formula, space group, method, result
K2Sc2Bi2Se, "I4/mmm, no. 139", r²SCAN+rVV10, "electrons per atom (filled shells, K 3p) 6.0; band centre from the Fermi level (filled shells, K 3p) -15.06 eV; electrons per atom (filled shells, Sc 3d) 1.8; band centre from the Fermi level (filled shells, Sc 3d) -2.54 eV; electrons per atom (filled shells, Bi 6s) 1.8; band centre from the Fermi level (filled shells, Bi 6s) -10.31 eV"
Fr2(NH3)H2, "Cm, no. 8", r²SCAN, hole mass (at 6° from [101]) 0.67 m_e; hole mass (at 24° from c) 1.8 m_e; hole mass (along b) 2.7 m_e
IrPtP, P21/c, r²SCAN, interband ε2 (3 eV) 19; interband ε2 (5 eV) 9.2
Hf3ZrO8, I-42m, r²SCAN, hole mass (in the ab plane) 2.5 m_e; hole mass (along c) 1.4 m_e